crystal, system, functional, remark, result
(001) face of bare monoclinic ZrO2, "ordered monolayer of the amine C6H7N (R-NH2 → RNH2*, R = phenyl), 2-molecule cell, 2.48 molecules/nm²", rev-vdW-DF2, this kind of calculation missed its lab check; such changes were mostly too negative; the surface may rebuild to a lower form; includes a rearrangement of the surface, "change in work function on coating (the step in the vacuum level, with no band bending) -1.29 eV"
hydroxylated (-111)-oriented monoclinic HfO2 surface with 2.3 × 10¹⁴ terminal and 2.3 × 10¹⁴ bridging OH per cm², "band of the Hf-O stretch of OH bonded to two Hf (mixed with the bend of OH bonded to two Hf; the higher in wavenumber of 2 such; one mode per cell) at the reacting site before the step O-H* + O-HfCl3* → (O)2HfCl2* + HCl (earlier: HfCl4 binds at O-H and loses Cl as HCl), 1.3 nm² supercell", GGA-PBEsol, "such values missed their lab check in r2SCAN+rVV10; less sure, as it couples to atoms that were held", harmonic wavenumber 597 cm-1